DFT results

crystal, symmetry, theory, largest atomic moment [μB], magnetisation [T], lead of parallel spins over the best other order [meV per magnetic atom]
tetragonal Ba2MnSi2O7I, P4bm, HSE06, 3.23, 0.00, -69